Computed values

Within r²SCAN+rVV10, the band of the C-C stretch of CH bonded to two C and Hf (the lower in wavenumber of 2 such; one mode per cell) at the reacting site after the step O-H* + O-Hf(C5H5)(NMe2)2* → (O)2Hf(C5H5)(NMe2)* + HNMe2 (earlier: HfCp(NMe2)3 binds at O-H and loses NMe2 as HNMe2) on amorphous SiO2 with 4.1 OH per nm² (1.5 nm² cell) (remark: such values missed their lab check in r2SCAN+rVV10; one small patch, and a learned potential made the glass; the product may have lower forms) is found to have a harmonic vibrational frequency of 1148 cm^-1 and a harmonic frequency of the deuterated isotopologue (D replacing H) of 1089 cm^-1.